{"compound": "rhombohedral MgCd2ZnTe4", "space_group": "#160", "system": "(0001)-plane biaxial strain: -1.5%", "method": "PET-OMAD-S (machine-learned potential)", "energy difference ΔE with respect to the unstrained lattice [meV per atom]": 3.355, "avg. in-plane stress (+ = tension) [GPa]": -1.113}
{"compound": "orthorhombic Hf5ZrC2P2", "space_group": "#38", "system": "+3% biaxial (100) strain at constant perpendicular cell length", "method": "PET-OMat-S (machine-learned potential)", "energy difference ΔE with respect to the unstrained lattice [meV per atom]": 31.71, "avg. in-plane stress (+ = tension) [GPa]": 9.833}
{"compound": "PdPtCu2O4", "space_group": "P2/m", "system": "-2% uniaxial strain along [001]", "method": "DFT (PBEsol)", "remark": "doubtful", "energy difference ΔE with respect to the unstrained lattice [meV per atom]": 4.210}
{"compound": "rhombohedral MgCd3S2Se2", "space_group": "#160", "system": "(0001)-plane biaxial strain: +2%", "method": "r2SCAN meta-GGA", "energy difference ΔE with respect to the unstrained lattice [meV per atom]": 6.448, "avg. in-plane stress (+ = tension) [GPa]": 2.551}
{"compound": "tetragonal WNi5Al4", "space_group": "#123", "system": "(001)-plane biaxial strain: -1.5%", "method": "HSE06 hybrid DFT", "remark": "doubtful", "energy difference ΔE with respect to the unstrained lattice [meV per atom]": 2.464}
{"compound": "tetragonal PtS", "space_group": "#84", "system": "applied [100]–[001] shear of +1.5%", "method": "PET-OMat-S (machine-learned potential)", "energy difference ΔE with respect to the unstrained lattice [meV per atom]": 0.598, "shear stress τ [GPa]": 0.734}
{"compound": "trigonal BaZnO2", "space_group": "#152", "system": "-2.4% biaxial (10-10) strain at constant perpendicular cell length", "method": "PET-MAD-S 1.6 (machine-learned potential)", "energy difference ΔE with respect to the unstrained lattice [meV per atom]": 13.12, "avg. in-plane stress (+ = tension) [GPa]": -5.483}
{"compound": "La2PdAs2", "space_group": "P63/mmc", "system": "+3% biaxial strain in the (0001) plane", "method": "PET-OMAD-S (machine-learned potential)", "energy difference ΔE with respect to the unstrained lattice [meV per atom]": 16.91, "avg. in-plane stress (+ = tension) [GPa]": 3.861}
{"compound": "orthorhombic Mn2B", "space_group": "#70", "system": "+3% biaxial (100) strain at constant perpendicular cell length", "method": "MACE-MPA-0 (machine-learned potential)", "energy difference ΔE with respect to the unstrained lattice [meV per atom]": 23.58, "avg. in-plane stress (+ = tension) [GPa]": 13.41}
{"compound": "tetragonal MnCo2InN", "space_group": "#123", "system": "+1.6% axial strain in the [001] direction", "method": "r2SCAN meta-GGA", "remark": "doubtful", "energy difference ΔE with respect to the unstrained lattice [meV per atom]": 2.918, "uniaxial stress (tension positive) [GPa]": 4.883}
{"compound": "rhombohedral In3Ga4P3Sb4", "space_group": "#160", "system": "uniaxial [0001] strain of +2.25%, laterally clamped", "method": "BEEF-vdW", "energy difference ΔE with respect to the unstrained lattice [meV per atom]": 4.107, "uniaxial stress (tension positive) [GPa]": 2.029}
{"compound": "monoclinic Pb3Sn3Se4Te2", "space_group": "#12", "system": "applied [010]–[001] shear of +6.75%", "method": "r2SCAN meta-GGA", "energy difference ΔE with respect to the unstrained lattice [meV per atom]": 7.480, "shear stress τ [GPa]": 1.173}